TaAgCa2O6 in P21/m, No. 11, manganese-for-tantalum substitution by r2SCAN, against HSE06's band edges -> defect's donor level, below the conduction-band bottom 0.95 eV, defect's acceptor level, above the valence-band top 1.25 eV, defect's deepest level, from the nearer band edge 0.73 eV
La2ZnTiO6 in P21/c by r2SCAN -> bulk modulus 163 GPa
ZnLi2GeS4 in Pc, No. 7 by r2SCAN -> electronic permittivity by r2SCAN 4.58
Mg23Zn8SnS32 in P-42m by r2SCANh -> volume 22.1 Å³ per atom
β-Ta3Ge, fluorine in an interstitial position by r2SCAN -> binding energy of one added F atom 1.30 eV, volume that one added F atom takes up 10.1 Å³, change of the cell's net moment with one F atom added 0.00 μB
Sn5Pd5Nd3 in C2/m, No. 12 by r2SCAN -> formation energy -0.84 eV per atom
Nb2MoO8 in P1 by r2SCAN+rVV10, averaged at 300 K -> mean hole mass 2.29 mₑ
Cu24Al7Bi in Imm2 by r2SCAN -> shear modulus 51 GPa, Young's modulus 136 GPa
BeHg3Te4 in P-43m, No. 215, selenium in an interstitial position by r2SCAN+rVV10 -> binding energy of one added Se atom -0.76 eV, volume that one added Se atom takes up 23.3 Å³, change of the cell's net moment with one Se atom added 0.00 μB
Gd3ZrO in Pm-3m by r2SCAN -> density 8.14 g/cm³, energy above competing phases 122 meV/atom, cohesive energy 5.24 eV/atom, states at Fermi level 0.86 per eV per atom
half-Heusler SnAuMg, (100) slab by r2SCAN -> work function 4.28 eV
ordered Hg0.25Zn0.75O in Pmn21, No. 31 by r2SCANh -> volume 13.0 Å³ per atom
InCd2CuS4 in I-4, No. 82, (110) slab by r2SCAN+rVV10 -> surface energy 0.75 J/m²
Cs2ZrO3 in Cmcm by r2SCAN -> volume 21.8 Å³ per atom
Ba2Pt in R-3m by r2SCAN+rVV10 -> formation energy -0.67 eV per atom
CuHfSiAs in P4/nmm, No. 129 by r2SCAN (remark: −2.11 eV on another face) -> adsorption energy of Cl by r2SCAN -1.64 eV
InYSe3 in R3m, No. 160 by G0W0@r2SCAN (with r2SCAN's spin-orbit coupling added) -> calculated least direct gap by G0W0 with spin-orbit coupling 1.72 eV, calculated excess of the least direct gap over the band gap by G0W0 with spin-orbit coupling 0.00 eV
CaRhO3 in Cmcm by r2SCAN (remark: the magnetic order is undecided) -> largest atomic moment 0.49 μB, magnetisation 0.21 T, size of the spin polarisation at Fermi level 100 %, lead of parallel spins over the best other order 2 meV per magnetic atom
NiAs-type ScTe in P63/mmc, No. 194, (10-10) slab by r2SCAN -> adsorption energy of whole H2O in r2SCAN -0.92 eV
Sn3PtLa3 in C2/m, No. 12 by r2SCAN -> volume 28.9 Å³ per atom
LuRbO2 in R-3m, No. 166 by HSE06 -> magnetic moment 0.00 μB per atom
Rh4HoSi2 in Pnma, No. 62 by r2SCAN -> density 10.23 g/cm³, energy above competing phases -11 meV/atom, states at Fermi level 0.36 per eV per atom
Al12Mg16Y in I-43m, No. 217 by r2SCAN -> shear modulus 24 GPa, Young's modulus 64 GPa
In8AuCu7S16 in I-4, No. 82, nonmagnetic calculation by r2SCANh -> volume 21.5 Å³ per atom